* hcp Cu (P63/mmc), (0001) surface, 19.1 Å film: PBE+D3(BJ) surface formation energy 2.15 J m⁻² [observed: Cu (fcc, Fm-3m): mean surface energy 1.7 J/m²]